{"compound": "CH4 on NH2-functionalized α-cristobalite SiO2(101) (4.9 NH2 per nm²)", "system": "non-dissociative adsorption, θ = 0.61 nm⁻²", "method": "r²SCAN+rVV10", "remark": "not checked against measurements; the surface is metastable, as it has a lower form", "adsorption energy E_ads (negative = exothermic) [eV]": -0.21}
{"compound": "decomposition of surface-bound Nb(CH3)3Cl2 to surface-bound Nb(CH3)3Cl and Cl on Si-terminated NbSi2(10-12) bearing an Cl precoverage of 7.8 per nm²", "system": "A = 1.53 nm²", "method": "rev-vdW-DF2", "remark": "this method missed its lab check on clean surfaces' barriers; the layer has a lower arrangement that the search missed; the surface itself rearranges; the layer rearranges into a higher form than its reference, and a lower one may exist", "transition-state energy relative to the gas-phase reactant [eV]": 2.88}
{"compound": "reconstructed, F-bearing fluorinated monoclinic HfO2(-111) surface with 3.1 HF adsorbed per nm²", "system": "removal of one surface atom as H2O(g), cell area 1.31 nm²", "method": "RPBE//r²SCAN+rVV10", "remark": "not checked against measurements; a rebuilt layer, which a real surface needn't reach; an upper bound", "removal energy at the easiest site found, with any ligands taken from the surface [eV]": 0.48}
{"compound": "β-Si3N4(0001) surface terminated with 6.0 NH2 and 6.0 NH per nm²", "system": "band of the wag of NH2 bonded to Mo (one mode per cell) at the reacting site after the step N-MoCl4* + NH3 → N-MoCl3(NH2)* + HCl (earlier: MoCl5 binds at N-H and loses Cl as HCl; one surface proton had also moved), simulation cell of 1.5 nm²", "method": "r²SCAN+rVV10", "remark": "such values missed their lab check in r2SCAN+rVV10; the product may have lower forms; less sure, as it couples to atoms that were held", "harmonic frequency [cm⁻¹]": 507, "harmonic vibrational frequency upon H-to-D isotopic substitution [cm⁻¹]": 398}
{"compound": "crystalline GaAlAs2 (P-4m2) with 3.4×10²⁰ cm⁻³ of Be impurities at 3.12% Ga-site occupancy", "system": "neutral dopants arranged periodically in an ordered alloy, fixed undoped r2SCAN cell, without spin-orbit interaction", "method": "LAK on r²SCAN geometries", "remark": "not checked against measurements", "distance of E_F below the VB edge [eV]": 0.118, "Fermi level position below the conduction band minimum [eV]": 1.930}
{"compound": "CCCHCHCHCC adsorbed on Rh(100)", "method": "r²SCAN+rVV10//rev-vdW-DF2", "remark": "the same calculation in rev-vdW-DF2 missed its lab check", "E_form using CH4 gas and H2 gas as references [eV]": 7.37}
{"compound": "amorphous indium zinc oxide with an atomic In:Zn ratio of 5:1", "system": "In atom (bonded to 5 O at 2.11 to 2.22 Å), melt-quench model no. 7, without defects", "method": "r²SCAN with semicore states", "remark": "such values missed their lab check, which had only other elements; a learned potential made the glass", "¹¹⁵In C_Q [MHz]": 131}
{"compound": "amorphous indium gallium oxide with an atomic In:Ga ratio of 1:1", "system": "O atom (bonded to 2 In and 1 Ga; 3.93 Å from the defect) at an O vacancy holding two H (charge +2; as one H on metal and a hydroxyl; the missing O was bonded to 3 Ga; nearest metals Ga at 1.9 Å, Ga at 2.0 Å, Ga at 2.4 Å, In at 3.3 Å and Ga at 3.3 Å)", "method": "HSE06 on r²SCAN geometries", "remark": "such values missed their lab check; a learned potential made the glass", "¹⁷O quadrupole coupling constant (C_Q) [MHz]": 6.13}